{"formula": "one Pt atom on free-standing pristine monolayer 1T-TiS2", "xc": "rev-vdW-DF2 on r2SCAN+rVV10 geometries", "remark": "not checked against measurements", "barrier to pass through the sheet from where it lands [eV]": 1.81}
{"formula": "the reaction cyclo[CH(SiH2)CHCHCHCH]* → cyclo[CH(SiH)CHCHCHCH]* + H* on Si-terminated PtSi(011) (axes b < a < c)", "xc": "rev-vdW-DF2", "remark": "the barrier may be too low, as DFT didn't follow the whole path", "Si-H distance in the transition state (breaking bond) [Å]": 2.31, "magnitude of the transition state's imaginary frequency (rigid slab) [cm-1]": 299, "net Bader charge on the adsorbate in the transition state [e]": -0.99, "zero-point correction to the forward barrier [eV]": -0.10}
{"formula": "cubic Sc₂Ni", "sg": "Fd3̄m", "case": "crystal structure from r2SCAN", "xc": "LAK", "ballistic conductance per area (across the (001) plane) [×10¹⁵ S/m²]": 0.247, "ballistic conductance per area (across the (110) plane) [×10¹⁵ S/m²]": 0.258, "ballistic conductance per area (across the (111) plane) [×10¹⁵ S/m²]": 0.257}
{"formula": "reaction MoO2I2(g) + 2 H2(g) → Mo(s) + I2(g) + 2 H2O(g)", "xc": "ωB97M(2) with measured sublimation enthalpies", "remark": "the same calculation in ωB97M-V missed its lab check", "reaction enthalpy at 298 K [eV]": 0.18}